Simulation summary

monoclinic HfO₂, hydrogen-tungsten pair (Hᵢ–W_Hf), μ_tot(q = -1) = 2 μB, μ_tot(q = -2) = 1 μB, q = -1 in a metastable atomic configuration by HSE06 → transition level above valence band (-1/-2) 4.96 eV, transition level below conduction band (-1/-2) 0.76 eV
3C-SiC (space group F-43m), vanadium (V, which isn't a vacancy) on Si's site, in its lowest form at each charge by HSE06 (remark: not checked against measurements) → transition level above valence band (0/-1) 2.09 eV, pressure coefficient of the transition level's height above the valence band (0/-1) 16 meV/GPa, pressure coefficient of the transition level's depth below the conduction band (0/-1) -19 meV/GPa